Calculated properties

Formula; Symmetry; Case; Method; Remark; Result
AsGa2P; P2_1/m; (010) face, 17.6 Å thick layer; MS-B86bl; -; ionization potential (IP) 4.83 eV
AlFe14Si; P4/mmm; neutral Fe vacancy (site 4 of 5), 32-atom host supercell; DFT (PBEsol); -; "average DOS within approximately ±0.4 eV of the Fermi level 1.001 states/eV per atom; spin polarization around the Fermi energy 5.35 %; total spin magnetic moment of the cell 55.31 Bohr magnetons; largest local magnetic moment (spin contribution) 2.294 Bohr magnetons"
Ca3ClN7Ta3W; Cm; middle impurity pair; DFT-LDA; -; average DOS within approximately ±0.4 eV of the Fermi level 0.235 states/eV per atom
Pt2Ge; P31m; Pb substituting for Pt (11-fold site), 1 in 18; optB88-vdW; -; average DOS within approximately ±0.4 eV of the Fermi level 0.241 states/eV per atom
CuGaO3SSr2; P4/nmm; (100) face, 7.7 Å thick layer; DFT (r2SCAN); -; ionization potential (IP) 3.37 eV
Bi2SbTe; R-3m; (10-10) face, 8.0 Å thick layer; DFT (r2SCAN); doubtful: it includes the strain energy of another functional's geometry; surface energy per unit area 0.30 J/m^2
Ca3MgO4; P4/mmm; neutral Mg-on-Ca antisite (site 2 of 2), 32-atom host supercell; DFT (r2SCAN); -; "average outward displacement of the defect's nearest neighbors -0.094 Å; largest displacement of a host atom 0.123 Å"
Ti3Sb; I4/mcm; (101) surface, 7.0 Å film; hybrid DFT (HSE06); -; workfunction 3.59 eV
B2Ta; P-3m1; Ga incorporated on the Ta sublattice, 1 out of 18; MS0; doubtful: it includes the strain energy of another functional's geometry; substitution energy E_sub 3.53 eV
Co2SnZr2; Cmmm; -; PET-OMat-S (machine-learned potential); -; heat of formation -0.45 eV/atom
N2W; P6_422; (10-11) face, 11.9 Å thick layer; DFT (r2SCAN); -; surface energy per unit area 1.73 J/m^2
Al4O7Sr; C2/c; Rb incorporated on the Sr sublattice, 1 out of 4; DD-RSH-CAM; -; "computed energy gap between occupied and unoccupied states 5.168 eV; total spin magnetic moment of the cell 1 Bohr magnetons; largest local magnetic moment (spin contribution) 0.750 Bohr magnetons"
Si4TaTi; F222; neutral Ti vacancy, vs. pure elements, 36 atoms/cell; DFT (r2SCAN); -; formation energy 4.01 eV
Mo3S6Se2V; P3m1; neutral O interstitial defect, vs. pure elements, 36 atoms/cell; HSE06+D3(BJ); doubtful: it includes the strain energy of another functional's geometry; formation energy -0.31 eV
Al2AsInP2; P6_3mc; (10-10) face, 6.9 Å thick layer; hybrid DFT (HSE06); -; computed bandgap 1.63 eV
MgSe5Zn4; I-4; (100) face, 9.0 Å thick layer; DFT-LDA; -; electron affinity χ 4.58 eV
La3Ga3Al8; Immm; Sn substituting for Ga (10-fold site), 1 in 9; DFT (PBEsol); -; "lattice parameter a 4.434 Å; lattice parameter b 10.17 Å; c 12.89 Å; mean distance between the dopant and its 10 nearest neighbours 3.035 Å; volume change per atom 1.160 %"
C3Ge3Si4; Cm; -; DFT-LDA; -; average DOS within approximately ±0.4 eV of the Fermi level 0.101 states/eV per atom
Ag2Al6Ga3; R-3m; neutral Ga-on-Ag antisite, 44-atom host supercell; DFT (PBEsol); -; average DOS within approximately ±0.4 eV of the Fermi level 0.335 states/eV per atom
Mg2Ga; P31m; neutral Mg vacancy (13-fold site), 54-atom cell, Ga-rich; PET-OMat-S (machine-learned potential); -; formation energy 0.60 eV
LaMn6P8Rh6Sc; P-6m2; -; DFT (r2SCAN); -; net magnetization 0.58 μB per atom
B2Ba2O6Sr; C2/m; -; DFT (PBEsol); -; "computed max. energy gap near E_F 3.672 eV; computed energy gap between occupied and unoccupied states 3.672 eV"
Rh2V3; I4/mmm; -; DFT (r2SCAN); -; average volume per atom 13.5 A^3/atom
CsH3Li2O3; P2_1/m; Se incorporated on the O sublattice (site 2 of 3), 1 out of 12; DFT (r2SCAN); -; "lattice parameter b 5.466 Å; c 6.639 Å; average distance from the dopant atom to the nearest neighboring atom 2.214 Å; volume change per atom 8.647 %"
Ga4Nb5; P6_3/mcm; -; MS0; -; average DOS within approximately ±0.4 eV of the Fermi level 0.464 states/eV per atom
C6Nb2Ta3Ti; P-1; Si incorporated on the C sublattice (next to 2 Nb, 3 Ta and 1 Ti), 1 out of 12; AM05; -; average DOS within approximately ±0.4 eV of the Fermi level 0.338 states/eV per atom
LaNi2Zn5; Immm; (010) face, 10.8 Å thick layer; r²SCAN+rVV10; -; surface energy per unit area 1.47 J/m^2
GeSSe5Sn2; Cm; -; PET-MAD-S 1.6+D3(BJ) (machine-learned potential); -; heat of formation -0.36 eV/atom
NiSi2; Fm-3m; (311) surface, 4.9 Å film; r²SCAN+rVV10; -; average DOS within approximately ±0.2 eV of the Fermi level 0.404 states/eV per atom
BaSr2S3; P-3m1; neutral Sr vacancy, 24-atom cell; SCAN+rVV10; -; "total spin magnetic moment of the cell 2 Bohr magnetons; largest local magnetic moment (spin contribution) 0.178 Bohr magnetons"
Hf3RhPd2Al3; P-62m; -; PET-OMAD-S (machine-learned potential); -; "C44 82.03 GPa; ν_VRH 0.345; v_L (polycrystal) 4.537 km s⁻¹; transverse elastic wave velocity in the polycrystal 2.209 km s⁻¹; θ_D^el 287.9 K"
ORuZr3; Cmcm; (110) face, 6.3 Å thick layer; DFT (PBEsol); -; surface energy per unit area 1.90 J/m^2